With HSE06 on r2SCAN geometries, we obtain for an O atom (bonded to 3 Ga; 3.54 Å from the defect) at an O vacancy (charge +2; the missing O was bonded to 1 In and 2 Ga; nearest metals Ga at 1.7 Å, Ga at 2.3 Å, In at 2.5 Å, Ga at 3.0 Å and Ga at 3.2 Å) in a-InGaO (In:Ga = 1:5) (remark: such values missed their lab check; a learned potential made the glass) a ¹⁷O quadrupole coupling constant (C_Q) of 5.33 MHz.
With r²SCAN, we obtain for an O atom (bonded to 3 In and 1 Zn; 2.61 Å from the defect) at interstitial H (charge -1; as H on metal; nearest metals Zn at 1.7 Å, Zn at 1.8 Å, Zn at 1.9 Å, Ga at 3.5 Å and In at 3.5 Å) in amorphous oxide with a metal composition of In:Ga:Zn = 2:1:3 (remark: such values missed their lab check; a learned potential made the glass; usually not the lowest form at this charge; includes a lasting rearrangement of the glass) a ¹⁷O quadrupole coupling constant (C_Q) of 1.65 MHz and a ηQ of 0.61.
Calculations on an O atom (bonded to 3 Zn; to 4 Zn without the defect; 1.61 Å from the defect) at interstitial H (charge +1; as a hydroxyl; nearest metals Zn at 2.3 Å, Zn at 2.4 Å, Zn at 2.6 Å, Zn at 2.7 Å and Zn at 2.8 Å) in a-InZnO (In:Zn = 1:5) with LAK on r2SCAN geometries (remark: such values missed their lab check; a learned potential made the glass; includes a lasting rearrangement of the glass) yield a ¹⁷O quadrupole coupling constant (C_Q) of 2.66 MHz.
With HSE06 on r2SCAN geometries, we obtain for an O atom (bonded to 1 In, 2 Ga and 1 Zn at 1.92 to 2.15 Å) in amorphous oxide with a metal composition of In:Ga:Zn = 1:2:1 (defect-free, quenched sample 8) (remark: such values missed their lab check; a learned potential made the glass; the sign means little, as η is near 1) a ¹⁷O quadrupole coupling constant (C_Q) of 1.62 MHz.